Crystal & Symmetry & System & Theory & Result \\
\hline
tetragonal WNi2 & No. 139 & constrained to the NbNi2 lattice & DFT-r2SCAN & mean distance to the closest neighbouring atom 2.562 Å; mean bond length between the W site and its 10 nearest neighbours 2.595 Å \\
orthorhombic Mo2IrAg2Pt3 & No. 25 & constrained to the Mo2IrCo2Pt3 lattice & DFT-r2SCAN & mean distance to the closest neighbouring atom 2.694 Å; mean bond length between the Ag site and its 12 nearest neighbours 2.722 Å \\
8H-SiC & P63mc & +5.4% shear strain between [11-20] and [1-100] & DFT-HSE06 & mean distance to the closest neighbouring atom 1.864 Å; shortest C–neighbor distance in the first coordination shell 1.863 Å; maximum first-shell bond length around carbon 1.902 Å \\
triclinic MgIn7La4Pt2Li2 & No. 1 & -1.5% (001) biaxial strain, out-of-plane dimension fixed & DFT-r2SCAN & mean distance to the closest neighbouring atom 2.852 Å; shortest Li–neighbor distance in the first coordination shell 2.736 Å; maximum first-shell bond length around lithium 3.364 Å \\
monoclinic Bi2InO4F & No. 12 & +1.6% (001) biaxial strain, out-of-plane dimension fixed & DFT-r2SCAN & mean distance to the closest neighbouring atom 2.290 Å; shortest O–neighbor distance in the first coordination shell 2.220 Å; maximum first-shell bond length around oxygen 2.499 Å \\
orthorhombic MnCoBi3 & No. 65 & shear strain of +5.4% between the [001] and [010] directions & DFT-PBEsol & mean distance to the closest neighbouring atom 2.658 Å; shortest Co–neighbor distance in the first coordination shell 2.573 Å; maximum first-shell bond length around cobalt 2.718 Å \\
orthorhombic Pb2BiInS5 & No. 36 & constrained to the Ba2BiInS5 lattice & DFT-HSE06 & mean distance to the closest neighbouring atom 2.621 Å; mean bond length between the Pb site and its 8 nearest neighbours 3.337 Å \\
triclinic Cs2AlInC4O12 & No. 2 & constrained to the Cs2AlGaC4O12 lattice & DFT-HSE06 & mean distance to the closest neighbouring atom 1.510 Å; mean bond length between the In site and its 6 nearest neighbours 2.121 Å \\